Computed values

formula, space group, functional, remark, ΔE_mix vs. P63/mmc TiO2 and P63/mmc GeO2 [meV per atom]
TiGeO4, P63mc, DFT (LDA), doubtful: the cell and its end members may not have kept one structure, -62.35